Relaxed structures from a DFT study of interstitial N at the coincidence interface of Si-terminated CoSi2(111) with Si-terminated 3C-SiC(111)

They can include metastable forms and reference structures, such as a clean host or a free molecule. Learned potentials proposed many of the starting structures, and made any amorphous part.

A periodic cell (Co32NSi64), relaxed in r2SCAN:
97
Lattice="10.6311 0 0 0 10.6311 0 0 0 10.6311" pbc="T T T"
Co 7.759 2.486 -0.001
N 5.19 10.544 0.819
Si 1.189 1.228 1.309
Si 9.187 1.228 1.308
Si 1.223 3.881 1.274
Si 3.874 3.913 1.306
Si 6.501 3.916 1.308
Si 9.153 3.876 1.27
Si 3.875 6.549 1.31
Si 6.503 6.545 1.306
Si 1.226 6.581 1.27
Si 9.152 6.583 1.272
Si 1.19 9.232 1.308
Si 9.189 9.234 1.307
Si 3.891 1.213 1.392
Si 6.486 1.212 1.389
Si 3.891 9.249 1.39
Si 6.487 9.247 1.39
Co 5.189 2.57 2.637
Co 10.502 2.574 2.599
Co 2.53 5.23 2.599
Co 7.849 5.231 2.597
Co 5.189 7.891 2.638
Co 10.504 7.886 2.597
Co 2.535 10.546 2.638
Co 7.843 10.545 2.639
Si 9.193 1.248 3.95
Si 1.184 3.917 3.921
Si 6.525 3.917 3.95
Si 9.189 3.918 3.925
Si 1.186 6.544 3.924
Si 3.855 6.54 3.949
Si 9.192 6.543 3.92
Si 1.187 9.211 3.949
Si 6.521 1.249 3.974
Si 1.187 1.252 3.951
Si 3.854 1.25 3.972
Si 3.856 3.92 3.952
Si 6.524 6.544 3.953
Si 3.854 9.212 3.973
Si 6.523 9.211 3.971
Si 9.193 9.211 3.954
Co 2.494 2.613 5.255
Co 7.884 2.609 5.257
Co 5.189 5.23 5.299
Co 10.504 5.231 5.284
Co 7.884 7.85 5.257
Co 2.494 7.851 5.255
Co 10.504 10.547 5.299
Co 5.189 10.546 5.37
Si 3.789 1.318 6.523
Si 6.59 1.313 6.524
Si 3.791 9.145 6.522
Si 6.589 9.146 6.524
Si 1.193 1.255 6.604
Si 9.182 1.254 6.608
Si 1.19 3.913 6.633
Si 3.85 3.909 6.605
Si 6.527 3.912 6.607
Si 9.187 3.913 6.63
Si 1.193 6.548 6.63
Si 6.527 6.55 6.605
Si 9.188 6.548 6.633
Si 3.849 6.552 6.607
Si 1.194 9.208 6.606
Si 9.184 9.205 6.605
Co 5.189 2.508 7.905
Co 5.189 7.952 7.905
Co 2.596 10.547 7.902
Co 7.782 10.545 7.906
Co 10.504 2.564 7.968
Co 2.539 5.229 7.968
Co 7.837 5.231 7.967
Co 10.506 7.898 7.967
Co 5.187 10.546 8.07
Si 3.754 1.35 9.176
Si 6.624 1.352 9.175
Si 3.753 9.112 9.177
Si 6.626 9.107 9.174
Si 1.199 1.234 9.26
Si 9.178 1.234 9.26
Si 1.224 3.879 9.298
Si 3.869 3.905 9.261
Si 6.508 3.904 9.259
Si 9.153 3.882 9.3
Si 1.222 6.581 9.3
Si 3.871 6.556 9.258
Si 6.508 6.557 9.26
Si 9.157 6.578 9.298
Si 1.201 9.228 9.259
Si 9.179 9.227 9.26
Co 2.616 2.485 10.63
Co 5.188 5.231 10.578
Co 10.505 5.229 10.598
Co 2.619 7.973 10.629
Co 7.762 7.974 10.63
Co 10.505 10.546 10.578

A slab (C52Co36NSi124, net moment 1 μB), relaxed in r2SCAN with the first 53 atoms held:
213
Lattice="11.2757 0 0 -5.6379 9.765 0 0 0 33.52" pbc="T T F"
Si 0.004 0 13.895
Si 6.061 1.487 14.012
Si 0.769 2.977 14.017
Si 3.901 3.776 14.012
Si 6.963 4.503 14.012
Si -1.332 5.278 14.03
Si 1.738 5.97 14.03
Si -3.438 7.615 14.017
Si -0.395 8.283 14.03
Si 2.681 8.939 14.017
Si 2.999 0.852 14.07
Si 9.044 2.168 14.07
Si 4.882 6.745 14.07
C 9.593 0.386 14.632
C 1.181 1.268 14.632
C -0.994 3.494 14.591
C 2.13 4.197 14.561
C -3.062 5.826 14.561
C 3.115 7.154 14.591
C 6.151 8.112 14.632
C -2.11 8.883 14.591
C 0.944 9.508 14.561
C 4.352 2.074 14.696
C 7.309 2.729 14.696
C 5.264 4.963 14.696
C 0.004 6.51 14.671
Si 5.642 3.255 16.244
Si 0.004 0 16.348
Si -1.45 3.329 16.417
Si 2.08 3.745 16.365
Si -3.429 6.095 16.365
Si 3.485 6.842 16.417
Si -2.024 9.36 16.417
Si 1.361 9.69 16.365
Si 0.004 6.51 16.596
Co 0.56 2.131 16.913
Co 3.724 2.077 16.869
Co 7.621 2.183 16.869
Co 5.58 5.505 16.869
Co -4.067 8.218 16.913
Co 3.518 9.182 16.913
Co -1.726 5.23 17.536
Co 1.977 5.653 17.536
Co -0.24 8.648 17.536
Si 2.005 0.775 17.835
Si 9.608 1.346 17.835
Si 5.312 7.645 17.835
Si 5.624 1.184 17.851
Si 0.259 4.25 17.872
Si 3.857 4.306 17.851
Si 7.444 4.276 17.851
Si -2.081 7.419 17.872
Si 1.834 7.861 17.872
Si 0 -0.001 6.504
Si 3.037 0.752 6.504
Si 6.074 1.502 6.512
Si 9.109 2.252 6.503
Si 0.878 3.01 6.504
Si 3.914 3.759 6.513
Si 6.946 4.509 6.514
Si -1.298 5.26 6.5
Si 1.74 6.007 6.501
Si 4.777 6.758 6.506
Si -3.462 7.508 6.505
Si -0.429 8.264 6.5
Si 2.599 9.009 6.505
C 9.538 0.496 7.092
C 1.301 1.254 7.091
C 4.338 2.002 7.103
C 7.377 2.755 7.103
C -0.861 3.506 7.087
C 2.179 4.26 7.102
C 5.214 5.01 7.108
C -3.026 5.757 7.104
C 0.006 6.51 7.09
C 3.041 7.257 7.092
C 6.081 8.011 7.093
C -2.161 8.764 7.091
C 0.868 9.514 7.103
Si 9.538 0.494 8.994
Si 1.3 1.259 8.994
Si 4.335 2.005 9.007
Si 7.377 2.75 9.007
Si -0.864 3.506 8.991
Si 2.174 4.265 9.006
Si 5.214 5.011 9.01
Si -3.023 5.756 9.007
Si 0.005 6.51 8.994
Si 3.04 7.258 8.994
Si 6.084 8.012 8.995
Si -2.161 8.765 8.994
Si 0.865 9.511 9.006
C 4.766 0.251 9.623
C 7.804 0.992 9.617
C -0.443 1.754 9.595
C 2.599 2.514 9.616
C 5.641 3.255 9.615
C 8.682 3.998 9.622
C 0.434 4.76 9.608
C 3.479 5.516 9.624
C 6.522 6.261 9.618
C -1.725 7.013 9.61
C 1.305 7.757 9.61
C 4.345 8.502 9.597
C -3.891 9.274 9.596
Si 4.756 0.255 11.525
Si 7.801 0.972 11.515
Si -0.453 1.753 11.487
Si 2.584 2.526 11.515
Si 5.642 3.255 11.508
Si 8.683 3.988 11.525
Si 0.426 4.761 11.507
Si 3.487 5.522 11.525
Si 6.54 6.268 11.516
Si -1.722 7.02 11.508
Si 1.308 7.75 11.508
Si 4.352 8.493 11.488
Si -3.887 9.284 11.487
C 0.004 0 12.04
C 3.019 0.794 12.146
C 6.059 1.499 12.123
C 9.085 2.214 12.145
C 0.829 3.007 12.113
C 3.912 3.772 12.123
C 6.954 4.494 12.123
C -1.302 5.266 12.13
C 1.734 6.001 12.13
C 4.822 6.758 12.146
C -3.442 7.547 12.114
C -0.42 8.264 12.131
C 2.625 8.977 12.113
Si 0.168 2.137 19.311
Si 3.763 2.136 19.3
Si 7.553 2.171 19.305
Si 5.625 5.434 19.295
Si -3.848 8.554 19.31
Si 3.707 8.835 19.308
Si 1.893 5.346 19.679
Si -1.911 5.437 19.684
Si 0.078 8.682 19.685
Co 1.949 0.958 20.088
Co 5.679 1.113 20.127
Co 9.482 1.194 20.098
Co 3.807 4.273 20.147
Co 7.465 4.337 20.139
Co 5.509 7.6 20.058
Co -0.021 4.284 20.169
Co -1.882 7.632 20.154
Co 1.96 7.565 20.164
Si 0.006 0.002 20.905
Si 1.916 3.156 20.94
Si 7.439 6.522 20.916
Si 3.813 0.026 20.997
Si 7.598 0.055 20.954
Si 5.655 3.229 21
Si 9.355 3.268 21.023
Si 3.785 6.434 21.004
Si 0.022 6.493 21.001
Si 5.608 7.585 22.321
Si 1.889 1.066 22.421
Si 5.653 1.074 22.469
Si 9.422 1.107 22.454
Si 0.018 4.316 22.487
Si 3.782 4.311 22.484
Si 7.521 4.303 22.487
Si -1.853 7.567 22.467
Si 1.914 7.579 22.492
Co 7.525 0.007 23.244
Co 1.897 3.224 23.225
Co 7.478 6.514 23.213
Co 5.644 9.711 23.229
Co 5.653 3.203 23.292
Co -1.861 3.259 23.303
Co 0.024 6.497 23.256
Co 3.822 6.508 23.306
Co -1.858 9.75 23.287
Si -3.704 8.69 23.829
Si 0.02 2.175 24.04
Si 5.647 5.31 24.023
Si -1.846 5.421 24.049
Si 3.693 8.706 24.007
Si 3.77 2.176 24.068
Si 7.55 2.16 24.088
Si 1.901 5.402 24.061
Si 0.05 8.652 24.062
Co 5.721 7.621 24.732
Si 3.918 0.063 25.495
Si 11.189 0.1 25.47
Si 1.896 3.275 25.533
Si 7.58 6.363 25.465
Si 0.058 6.476 25.547
Si -1.817 3.272 25.619
Si 5.631 3.259 25.626
Si 3.68 6.438 25.612
Si 1.906 9.724 25.6
Co 5.689 5.559 26.315
Co 3.916 8.619 26.305
Co 0.123 2.072 26.385
Co 3.706 2.083 26.397
Co 7.543 2.16 26.378
Co 1.87 5.383 26.37
Co -1.887 5.558 26.397
Co -0.071 8.647 26.398
Si 5.684 1.083 27.047
Si 9.404 1.061 27.009
Si 3.817 4.312 27.035
Si 7.528 4.324 27.014
Si 1.906 7.62 27.033
Si 1.924 0.756 27.07
Si -0.036 4.304 27.058
Si -2.125 7.772 27.068
Si 5.999 7.783 27.087
N -3.689 8.706 27.345

A slab (C52Co36Si124, net moment 1 μB), relaxed in r2SCAN with the first 53 atoms held:
212
Lattice="11.2757 0 0 -5.6379 9.765 0 0 0 33.52" pbc="T T F"
Si 0.004 0 13.895
Si 6.061 1.487 14.012
Si 0.769 2.977 14.017
Si 3.901 3.776 14.012
Si 6.963 4.503 14.012
Si -1.332 5.278 14.03
Si 1.738 5.97 14.03
Si -3.438 7.615 14.017
Si -0.395 8.283 14.03
Si 2.681 8.939 14.017
Si 2.999 0.852 14.07
Si 9.044 2.168 14.07
Si 4.882 6.745 14.07
C 9.593 0.386 14.632
C 1.181 1.268 14.632
C -0.994 3.494 14.591
C 2.13 4.197 14.561
C -3.062 5.826 14.561
C 3.115 7.154 14.591
C 6.151 8.112 14.632
C -2.11 8.883 14.591
C 0.944 9.508 14.561
C 4.352 2.074 14.696
C 7.309 2.729 14.696
C 5.264 4.963 14.696
C 0.004 6.51 14.671
Si 5.642 3.255 16.244
Si 0.004 0 16.348
Si -1.45 3.329 16.417
Si 2.08 3.745 16.365
Si -3.429 6.095 16.365
Si 3.485 6.842 16.417
Si -2.024 9.36 16.417
Si 1.361 9.69 16.365
Si 0.004 6.51 16.596
Co 0.56 2.131 16.913
Co 3.724 2.077 16.869
Co 7.621 2.183 16.869
Co 5.58 5.505 16.869
Co -4.067 8.218 16.913
Co 3.518 9.182 16.913
Co -1.726 5.23 17.536
Co 1.977 5.653 17.536
Co -0.24 8.648 17.536
Si 2.005 0.775 17.835
Si 9.608 1.346 17.835
Si 5.312 7.645 17.835
Si 5.624 1.184 17.851
Si 0.259 4.25 17.872
Si 3.857 4.306 17.851
Si 7.444 4.276 17.851
Si -2.081 7.419 17.872
Si 1.834 7.861 17.872
Si 0 -0.001 6.504
Si 3.037 0.752 6.504
Si 6.074 1.502 6.512
Si 9.109 2.252 6.503
Si 0.878 3.01 6.503
Si 3.914 3.759 6.513
Si 6.946 4.509 6.514
Si -1.298 5.26 6.5
Si 1.74 6.007 6.501
Si 4.777 6.758 6.506
Si -3.462 7.508 6.505
Si -0.428 8.264 6.5
Si 2.599 9.009 6.505
C 9.538 0.496 7.092
C 1.301 1.254 7.091
C 4.338 2.002 7.103
C 7.377 2.755 7.103
C -0.861 3.506 7.087
C 2.179 4.26 7.102
C 5.214 5.01 7.108
C -3.026 5.757 7.104
C 0.007 6.51 7.09
C 3.041 7.257 7.092
C 6.081 8.011 7.093
C -2.161 8.764 7.091
C 0.868 9.514 7.103
Si 9.538 0.494 8.994
Si 1.3 1.259 8.994
Si 4.335 2.005 9.007
Si 7.377 2.75 9.007
Si -0.864 3.506 8.991
Si 2.174 4.265 9.006
Si 5.214 5.011 9.01
Si -3.023 5.756 9.007
Si 0.005 6.51 8.994
Si 3.04 7.258 8.994
Si 6.084 8.012 8.995
Si -2.161 8.765 8.994
Si 0.865 9.511 9.006
C 4.766 0.251 9.623
C 7.804 0.992 9.617
C -0.443 1.754 9.595
C 2.599 2.514 9.616
C 5.641 3.255 9.615
C 8.682 3.998 9.622
C 0.434 4.76 9.608
C 3.479 5.516 9.624
C 6.522 6.261 9.618
C -1.725 7.013 9.61
C 1.305 7.757 9.61
C 4.345 8.502 9.597
C -3.891 9.274 9.596
Si 4.756 0.255 11.525
Si 7.802 0.972 11.515
Si -0.453 1.753 11.487
Si 2.584 2.526 11.515
Si 5.642 3.255 11.508
Si 8.683 3.988 11.525
Si 0.426 4.761 11.507
Si 3.487 5.523 11.525
Si 6.54 6.268 11.516
Si -1.722 7.02 11.508
Si 1.308 7.75 11.508
Si 4.352 8.493 11.488
Si -3.887 9.284 11.487
C 0.004 0 12.04
C 3.019 0.794 12.146
C 6.059 1.5 12.123
C 9.085 2.214 12.145
C 0.829 3.007 12.113
C 3.913 3.772 12.123
C 6.954 4.494 12.123
C -1.302 5.266 12.13
C 1.734 6.001 12.13
C 4.822 6.758 12.146
C -3.442 7.547 12.114
C -0.42 8.264 12.131
C 2.625 8.977 12.113
Si 0.177 2.136 19.307
Si 3.76 2.136 19.304
Si 7.559 2.176 19.311
Si 5.626 5.442 19.298
Si -3.853 8.554 19.309
Si 3.714 8.834 19.306
Si 1.89 5.353 19.681
Si -1.907 5.457 19.683
Si 0.077 8.685 19.685
Co 1.951 0.955 20.093
Co 5.68 1.118 20.127
Co 9.496 1.194 20.095
Co 3.802 4.279 20.139
Co 7.472 4.354 20.135
Co 5.51 7.603 20.061
Co -0.022 4.289 20.158
Co -1.887 7.644 20.159
Co 1.963 7.567 20.16
Si 0.015 -0.001 20.932
Si 7.606 0.058 20.932
Si 1.914 3.156 20.94
Si 7.442 6.536 20.94
Si 3.815 0.032 21.017
Si 5.657 3.241 20.966
Si 9.355 3.274 21.002
Si 3.789 6.439 21.006
Si 0.02 6.499 21.002
Si 5.628 7.601 22.338
Si 1.895 1.057 22.436
Si 5.648 1.074 22.475
Si 9.448 1.101 22.451
Si 0.019 4.319 22.48
Si 3.781 4.319 22.481
Si 7.531 4.335 22.483
Si -1.86 7.584 22.482
Si 1.916 7.583 22.491
Co 7.537 0.012 23.201
Co 1.899 3.227 23.22
Co 5.66 3.216 23.242
Co -1.859 3.263 23.264
Co 0.024 6.502 23.251
Co 3.838 6.521 23.301
Co 7.481 6.546 23.252
Co 5.667 9.703 23.271
Co -1.855 9.755 23.306
Si 0.015 2.161 24.037
Si 7.55 2.164 24.039
Si 5.663 5.321 24.005
Si -1.865 5.429 24.045
Si 1.901 5.406 24.038
Si -3.683 8.708 23.956
Si 3.706 8.719 23.996
Si 3.787 2.166 24.054
Si 0.049 8.677 24.052
Co 5.731 7.628 24.82
Si 1.9 3.255 25.532
Si 0.035 6.495 25.544
Si 1.916 9.755 25.536
Si 0.022 0.062 25.568
Si -1.828 3.269 25.562
Si 5.661 3.26 25.562
Si 3.689 6.45 25.582
Si -3.676 6.473 25.562
Si -1.896 9.729 25.615
Co 3.805 2.148 26.344
Co 7.545 2.165 26.325
Co 1.873 5.392 26.338
Co 5.687 5.482 26.286
Co 0.032 8.704 26.346
Co 3.848 8.662 26.282
Co 0.033 2.131 26.359
Co -1.885 5.449 26.37
Si 5.702 1.097 26.967
Si 9.376 1.087 26.958
Si 1.936 1.195 26.993
Si -0.007 4.319 27.023
Si 3.791 4.321 26.973
Si 7.529 4.29 26.963
Si -1.724 7.561 27.004
Si 1.9 7.597 26.973
Si 5.339 7.404 27.296

A slab (C52Co36NSi124, net moment 12.7 μB), relaxed in r2SCAN with the first 53 atoms held:
213
Lattice="11.2757 0 0 -5.6379 9.765 0 0 0 33.52" pbc="T T F"
Si 0.004 0 13.895
Si 6.061 1.487 14.012
Si 0.769 2.977 14.017
Si 3.901 3.776 14.012
Si 6.963 4.503 14.012
Si -1.332 5.278 14.03
Si 1.738 5.97 14.03
Si -3.438 7.615 14.017
Si -0.395 8.283 14.03
Si 2.681 8.939 14.017
Si 2.999 0.852 14.07
Si 9.044 2.168 14.07
Si 4.882 6.745 14.07
C 9.593 0.386 14.632
C 1.181 1.268 14.632
C -0.994 3.494 14.591
C 2.13 4.197 14.561
C -3.062 5.826 14.561
C 3.115 7.154 14.591
C 6.151 8.112 14.632
C -2.11 8.883 14.591
C 0.944 9.508 14.561
C 4.352 2.074 14.696
C 7.309 2.729 14.696
C 5.264 4.963 14.696
C 0.004 6.51 14.671
Si 5.642 3.255 16.244
Si 0.004 0 16.348
Si -1.45 3.329 16.417
Si 2.08 3.745 16.365
Si -3.429 6.095 16.365
Si 3.485 6.842 16.417
Si -2.024 9.36 16.417
Si 1.361 9.69 16.365
Si 0.004 6.51 16.596
Co 0.56 2.131 16.913
Co 3.724 2.077 16.869
Co 7.621 2.183 16.869
Co 5.58 5.505 16.869
Co -4.067 8.218 16.913
Co 3.518 9.182 16.913
Co -1.726 5.23 17.536
Co 1.977 5.653 17.536
Co -0.24 8.648 17.536
Si 2.005 0.775 17.835
Si 9.608 1.346 17.835
Si 5.312 7.645 17.835
Si 5.624 1.184 17.851
Si 0.259 4.25 17.872
Si 3.857 4.306 17.851
Si 7.444 4.276 17.851
Si -2.081 7.419 17.872
Si 1.834 7.861 17.872
Si 0.004 0 6.501
Si 3.04 0.754 6.501
Si 6.074 1.503 6.509
Si 9.109 2.253 6.501
Si 0.873 3.01 6.5
Si 3.908 3.757 6.509
Si 6.944 4.505 6.509
Si -1.298 5.259 6.496
Si 1.738 6.008 6.496
Si 4.776 6.759 6.501
Si -3.462 7.508 6.5
Si -0.429 8.263 6.496
Si 2.601 9.013 6.5
C 9.542 0.498 7.092
C 1.304 1.256 7.092
C 4.339 2.004 7.105
C 7.377 2.753 7.105
C -0.865 3.507 7.09
C 2.173 4.26 7.101
C 5.21 5.009 7.105
C -3.029 5.757 7.101
C 0.004 6.51 7.09
C 3.039 7.26 7.09
C 6.079 8.011 7.092
C -2.162 8.764 7.09
C 0.868 9.514 7.101
Si 9.54 0.494 8.995
Si 1.302 1.26 8.995
Si 4.336 2.006 9.009
Si 7.377 2.749 9.009
Si -0.866 3.507 8.993
Si 2.172 4.265 9.006
Si 5.213 5.011 9.009
Si -3.025 5.756 9.006
Si 0.004 6.51 8.994
Si 3.039 7.259 8.993
Si 6.083 8.012 8.995
Si -2.162 8.765 8.993
Si 0.865 9.51 9.006
C 4.766 0.251 9.622
C 7.804 0.991 9.616
C -0.442 1.755 9.595
C 2.599 2.515 9.616
C 5.642 3.255 9.615
C 8.681 3.999 9.622
C 0.433 4.761 9.608
C 3.478 5.516 9.622
C 6.522 6.26 9.616
C -1.726 7.013 9.608
C 1.304 7.757 9.608
C 4.344 8.502 9.595
C -3.891 9.274 9.595
Si 4.756 0.255 11.525
Si 7.802 0.972 11.515
Si -0.453 1.754 11.487
Si 2.584 2.526 11.515
Si 5.642 3.255 11.508
Si 8.683 3.988 11.525
Si 0.425 4.761 11.507
Si 3.486 5.523 11.525
Si 6.539 6.268 11.515
Si -1.722 7.02 11.507
Si 1.308 7.75 11.507
Si 4.351 8.493 11.487
Si -3.887 9.284 11.487
C 0.004 0 12.039
C 3.018 0.794 12.144
C 6.059 1.499 12.122
C 9.085 2.214 12.144
C 0.829 3.007 12.112
C 3.913 3.772 12.122
C 6.954 4.495 12.122
C -1.302 5.266 12.13
C 1.734 6.001 12.13
C 4.822 6.758 12.144
C -3.442 7.547 12.112
C -0.421 8.263 12.13
C 2.625 8.976 12.112
Si 0.168 2.137 19.311
Si 3.763 2.136 19.301
Si 7.553 2.171 19.305
Si 5.625 5.434 19.295
Si -3.849 8.554 19.31
Si 3.707 8.835 19.308
Si 1.893 5.346 19.679
Si -1.911 5.438 19.684
Si 0.078 8.682 19.685
Co 1.949 0.958 20.088
Co 5.679 1.114 20.127
Co 9.481 1.194 20.097
Co 3.807 4.273 20.147
Co 7.465 4.337 20.139
Co 5.509 7.6 20.057
Co -0.021 4.284 20.169
Co -1.882 7.633 20.154
Co 1.96 7.564 20.164
Si 0.006 0.002 20.905
Si 1.916 3.156 20.94
Si 7.439 6.522 20.916
Si 3.813 0.027 20.997
Si 7.598 0.055 20.954
Si 5.655 3.23 21
Si 9.355 3.268 21.023
Si 3.785 6.434 21.004
Si 0.022 6.493 21.001
Si 5.608 7.584 22.321
Si 1.889 1.066 22.421
Si 5.653 1.075 22.469
Si 9.422 1.107 22.454
Si 0.017 4.316 22.487
Si 3.781 4.311 22.484
Si 7.521 4.304 22.487
Si -1.854 7.567 22.467
Si 1.913 7.579 22.492
Co 7.525 0.007 23.244
Co 1.896 3.223 23.225
Co 7.477 6.514 23.213
Co 5.644 9.711 23.229
Co 5.653 3.204 23.292
Co -1.861 3.259 23.302
Co 0.024 6.497 23.256
Co 3.822 6.508 23.306
Co -1.858 9.75 23.287
Si -3.705 8.69 23.829
Si 0.019 2.175 24.04
Si 5.647 5.31 24.023
Si -1.847 5.421 24.049
Si 3.693 8.706 24.007
Si 3.77 2.175 24.068
Si 7.55 2.16 24.087
Si 1.9 5.402 24.061
Si 0.05 8.653 24.062
Co 5.722 7.621 24.732
Si 3.917 0.062 25.496
Si 11.188 0.1 25.471
Si 1.896 3.275 25.534
Si 7.58 6.363 25.465
Si 0.057 6.476 25.548
Si -1.818 3.272 25.619
Si 5.631 3.259 25.626
Si 3.679 6.438 25.611
Si 1.906 9.724 25.6
Co 5.689 5.559 26.315
Co 3.916 8.618 26.305
Co 0.122 2.072 26.385
Co 3.706 2.083 26.396
Co 7.542 2.16 26.378
Co 1.87 5.383 26.37
Co -1.888 5.557 26.396
Co -0.07 8.648 26.397
Si 5.684 1.083 27.045
Si 9.403 1.061 27.009
Si 3.817 4.311 27.035
Si 7.527 4.324 27.013
Si 1.905 7.62 27.033
Si 1.925 0.758 27.072
Si -0.036 4.304 27.057
Si -2.123 7.772 27.068
Si 6 7.784 27.087
N -3.688 8.707 27.343
